r²SCAN+rVV10 predicts that zinc beryllium telluride (ZnBeTe2) (Cm) has a one-dimensional r.m.s. amplitude of vibration of zinc atoms at 298 K of 0.112 Å, a one-dimensional r.m.s. amplitude of vibration of beryllium atoms at 298 K of 0.108 Å and a one-dimensional r.m.s. amplitude of vibration of tellurium atoms at 298 K of 0.094 Å. r²SCAN+rVV10 gives wurtzite GaSb (P63mc) a one-dimensional r.m.s. amplitude of vibration of gallium atoms at 298 K of 0.111 Å and a one-dimensional r.m.s. amplitude of vibration of antimony atoms at 298 K of 0.104 Å. r²SCAN+U predicts that tantalum niobium vanadium oxide (TaNbV2O6) (R3) has a one-dimensional r.m.s. amplitude of vibration of tantalum atoms at 298 K of 0.058 Å, a one-dimensional r.m.s. amplitude of vibration of niobium atoms at 298 K of 0.060 Å, a one-dimensional r.m.s. amplitude of vibration of vanadium atoms at 298 K of 0.066 Å and a one-dimensional r.m.s. amplitude of vibration of oxygen atoms at 298 K of 0.075 Å. r²SCAN+rVV10 gives Ag2BaGeS2Se2 (C2) a one-dimensional r.m.s. amplitude of vibration of silver atoms at 298 K of 0.171 Å, a one-dimensional r.m.s. amplitude of vibration of barium atoms at 298 K of 0.116 Å, a one-dimensional r.m.s. amplitude of vibration of germanium atoms at 298 K of 0.101 Å, a one-dimensional r.m.s. amplitude of vibration of selenium atoms at 298 K of 0.115 Å and a one-dimensional r.m.s. amplitude of vibration of sulfur atoms at 298 K of 0.116 Å. r²SCAN predicts that lanthanum silver molybdenum oxide (LaAgMo2O8) (I-4) has a one-dimensional r.m.s. amplitude of vibration of silver atoms at 298 K of 0.121 Å, a one-dimensional r.m.s. amplitude of vibration of lanthanum atoms at 298 K of 0.081 Å, a one-dimensional r.m.s. amplitude of vibration of molybdenum atoms at 298 K of 0.086 Å and a one-dimensional r.m.s. amplitude of vibration of oxygen atoms at 298 K of 0.109 Å. r²SCAN gives BS3Sm (Pna21) a one-dimensional r.m.s. amplitude of vibration of samarium atoms at 298 K of 0.104 Å, a one-dimensional r.m.s. amplitude of vibration of boron atoms at 298 K of 0.100 Å and a one-dimensional r.m.s. amplitude of vibration of sulfur atoms at 298 K of 0.106 Å. r²SCAN predicts that indium gallium fluoride (InGa2F9) (P321) has a one-dimensional r.m.s. amplitude of vibration of indium atoms at 298 K of 0.081 Å, a one-dimensional r.m.s. amplitude of vibration of gallium atoms at 298 K of 0.077 Å and a one-dimensional r.m.s. amplitude of vibration of fluorine atoms at 298 K of 0.112 Å. r²SCAN+rVV10 gives potassium phosphide (KP) (P212121) a one-dimensional r.m.s. amplitude of vibration of potassium atoms at 298 K of 0.163 Å and a one-dimensional r.m.s. amplitude of vibration of phosphorus atoms at 298 K of 0.125 Å. r²SCAN+rVV10 gives silver bismuth indium sulfide (Ag2BiInS4) (Pmn21) a one-dimensional r.m.s. amplitude of vibration of silver atoms at 298 K of 0.198 Å, a one-dimensional r.m.s. amplitude of vibration of bismuth atoms at 298 K of 0.158 Å, a one-dimensional r.m.s. amplitude of vibration of indium atoms at 298 K of 0.146 Å and a one-dimensional r.m.s. amplitude of vibration of sulfur atoms at 298 K of 0.153 Å. r²SCAN+U gives AtBaNiO6 (C2) a one-dimensional r.m.s. amplitude of vibration of barium atoms at 298 K of 0.097 Å, a one-dimensional r.m.s. amplitude of vibration of nickel atoms at 298 K of 0.077 Å, a one-dimensional r.m.s. amplitude of vibration of astatine atoms at 298 K of 0.071 Å and a one-dimensional r.m.s. amplitude of vibration of oxygen atoms at 298 K of 0.101 Å. r²SCAN+rVV10 gives HgZnSe2 (P-4m2) a one-dimensional r.m.s. amplitude of vibration of mercury atoms at 298 K of 0.177 Å, a one-dimensional r.m.s. amplitude of vibration of zinc atoms at 298 K of 0.133 Å and a one-dimensional r.m.s. amplitude of vibration of selenium atoms at 298 K of 0.124 Å. r²SCAN gives O24P6Ta3Te (R3) a one-dimensional r.m.s. amplitude of vibration of tantalum atoms at 298 K of 0.076 Å, a one-dimensional r.m.s. amplitude of vibration of phosphorus atoms at 298 K of 0.085 Å, a one-dimensional r.m.s. amplitude of vibration of tellurium atoms at 298 K of 0.085 Å and a one-dimensional r.m.s. amplitude of vibration of oxygen atoms at 298 K of 0.128 Å.